Task: estimate the HISS result for Au3HfHgLi in Cm, No. 8.
Answer: density of states N(E) averaged over approximately E_F ± 0.4 eV 0.279 states/eV per atom

Task: estimate the AM05 result for gallium incorporated on the germanium sublattice in Al3Ge2NiY3 in P31m, No. 157 (1 out of 6).
Answer: density of states N(E) averaged over approximately E_F ± 0.4 eV 0.440 states/eV per atom

Q: What does DFT-PBEsol give for a neutral missing ruthenium atom (site 2 of 2) in Al6CuNi3Ru2 in P4mm, No. 99 (cell size N_atoms = 48)?
A: The density of states N(E) averaged over approximately E_F ± 0.4 eV is 0.402 states/eV per atom.

Task: estimate the DFT-PBEsol result for Cu2Mg in P6_3/mmc, No. 194.
Answer: density of states N(E) averaged over approximately E_F ± 0.4 eV 0.373 states/eV per atom